{"formula": "hexagonal PdNi7", "sg": "P-6m2, hexagonal", "xc": "DFT-r2SCAN", "elastic constant (C11) [GPa]": 365, "elastic constant (C12) [GPa]": 152, "elastic constant (C13) [GPa]": 119, "elastic constant (C33) [GPa]": 343, "elastic constant (C44) [GPa]": 49.5}
{"formula": "monoclinic Y6GeSe5", "sg": "C2/m, monoclinic", "xc": "DFT-r2SCAN", "elastic constant (C44) [GPa]": 65.0, "elastic constant (C55) [GPa]": 64.7, "elastic constant (C66) [GPa]": 47.5, "elastic constant (C15) [GPa]": -23.3, "elastic constant (C25) [GPa]": 23.5, "elastic constant (C35) [GPa]": 0.6}
{"formula": "triclinic VO12S3", "sg": "P-1, triclinic", "xc": "r2SCAN+rVV10", "elastic constant (C11) [GPa]": 137, "elastic constant (C12) [GPa]": 6.1, "elastic constant (C13) [GPa]": 23.3, "elastic constant (C22) [GPa]": 30.8, "elastic constant (C23) [GPa]": -1.4, "elastic constant (C33) [GPa]": 36.2}
{"formula": "orthorhombic ordered CaMg0.5Zn0.5", "sg": "Cmcm, orthorhombic", "xc": "DFT-r2SCAN", "elastic constant (C44) [GPa]": 15.3, "elastic constant (C55) [GPa]": 6.6, "elastic constant (C66) [GPa]": 9.9}